{"compound": "ordered Ge0.5Si0.5O2", "space_group": "No. 31", "method": "LDA", "effective mass of electrons [m_0]": 0.37}
{"compound": "Sc3YB2N6", "space_group": "Cm", "system": "-1% biaxial strain in the (100) plane", "method": "r²SCAN+rVV10", "effective mass of electrons [m_0]": 1.19}